Task: estimate the HSE06 ΔSCF on r2SCAN+rVV10 geometries result for an F atom (bonded to C; F-C 1.37 Å; one of 3 alike) of intact adsorbed hexafluoroacetylacetone (enol) on fluorinated m-HfO2(001) with 7.6 bridging F/nm² (coverage 0.95 × 10¹⁴ cm⁻²) (remark: its lab check passed, but had no case like this; one of several forms of this termination; the surface is metastable, as it has a lower form; at best metastable, as a reacted form is lower).
Answer: F 1s core-level binding energy (CLBE, from the surface's pre-adsorption vacuum level, aligned to one measured peak) 693.02 eV